DFT results

amorphous In-Ga-Zn-O (In:Ga:Zn = 4:1:1), In atom (bonded to 5 O; 2.44 Å from the defect) at interstitial H (charge -1; as a hydroxyl; nearest metals In at 2.4 Å, In at 2.4 Å, In at 2.5 Å, In at 2.9 Å and Ga at 3.0 Å) / r²SCAN (remark: not checked against measurements; a learned potential made the glass; metals trap two of the electrons, and in HSE06 such forms are almost never as stable as charge +1; includes a lasting rearrangement of the glass; without the cell's charged background, about 0.2 eV higher per unit of positive charge; with the core hole its sign may differ) / In 1s binding energy shift without final-state effects, relative to the In average in the defect-free film 0.46 eV / initial-state In 1s core-level shift (CLS) from the same atom's binding energy in the pristine structure -0.07 eV
amorphous In-Ga-Zn-O (In:Ga:Zn = 3:1:1), In atom (bonded to 5 O; to 6 O without the defect; 2.42 Å from the defect) at an O vacancy (charge 0; the missing O was bonded to 2 In and 2 Zn; nearest metals In at 1.8 Å, Zn at 2.0 Å, Zn at 2.1 Å, In at 2.4 Å and Zn at 3.2 Å) / r²SCAN (remark: not checked against measurements; a learned potential made the glass; with the core hole its sign may differ) / In 1s binding energy shift without final-state effects, relative to the In average in the defect-free film 0.40 eV / initial-state In 1s core-level shift (CLS) from the same atom's binding energy in the pristine structure 0.40 eV
amorphous InGaZnO4 (cooled at 3 K/ps), In atom (bonded to 5 O; 3.27 Å from the defect) at interstitial H (charge -1; as H on metal; nearest metals Zn at 1.8 Å, In at 2.0 Å, In at 2.4 Å, Ga at 2.7 Å and Ga at 2.7 Å) / r²SCAN (remark: not checked against measurements; a learned potential made the glass; usually not the lowest form at this charge; without the cell's charged background, about 0.2 eV higher per unit of positive charge; with the core hole its sign may differ) / In 1s binding energy shift without final-state effects, relative to the In average in the defect-free film -0.22 eV / initial-state In 1s core-level shift (CLS) from the same atom's binding energy in the pristine structure 0.01 eV
amorphous In-Ga-Zn oxide (In:Ga:Zn = 4:2:3), In atom (bonded to 5 O; 3.95 Å from the defect) at interstitial H (charge -1; as H on metal; nearest metals In at 1.7 Å, In at 2.4 Å, In at 3.1 Å, Zn at 3.3 Å and Zn at 3.6 Å) / r²SCAN (remark: not checked against measurements; a learned potential made the glass; usually not the lowest form at this charge; without the cell's charged background, about 0.2 eV higher per unit of positive charge; with the core hole its sign may differ) / In 1s binding energy shift without final-state effects, relative to the In average in the defect-free film 0.21 eV / initial-state In 1s core-level shift (CLS) from the same atom's binding energy in the pristine structure -0.04 eV